{"compound": "AgAl5", "space_group": "P-1", "method": "PBEsol", "remark": "without LO-TO splitting", "highest-frequency Γ mode without LO–TO splitting [cm-1]": 323}
{"compound": "As4Te3", "space_group": "R-3m", "system": "at 1.5 GPa", "method": "r²SCAN+D3(BJ)", "remark": "without LO-TO splitting", "highest-frequency Γ mode without LO–TO splitting [cm-1]": 231}